Simulation summary

Ga2C (#11) by r2SCAN -> formation energy per atom 0.1 eV atom⁻¹
ScCrCAs (#186), (0001) facet by r2SCAN -> surface energy σ 1.9 J m⁻²
InBS3 (#15) by r2SCAN+rVV10 -> net magnetization 0.0 Bohr magnetons per atom
Cs8CrO5(N3)3F (#1) by r2SCAN+rVV10 -> V/N 23 Å^3/atom
MnIr3O8 (#71) by r2SCAN (remark: the magnetic order is undecided) -> highest magnetic moment on any atom 2.46 μB, magnetization 0.20 T, absolute value of the spin polarization at E_F 45 %, min(E_non-FM) − E_FM -1.1 meV per magnetic atom
Sc2TiSb2S8 (#12) by HSE06+D3 -> net magnetization 0.0 Bohr magnetons per atom
TiCo2Be (#123) by r2SCAN -> shear modulus G 100 GPa, modulus of elasticity 250 GPa
CrTa2O7 (#119), u: 8.5, double counting: following, bands: r2scan, kelvin: 600 by r2SCAN+DMFT at 600 K with U = 8.5 eV, paramagnetic -> DMFT-calculated electronic gap of the paramagnet 0.0 eV, maximum persistent local magnetic moment along one axis in the paramagnetic state (DMFT) 2.02 μB, largest equal-time local moment ⟨m_z²⟩^(1/2) from dynamical mean-field theory (DMFT) 2.35 μB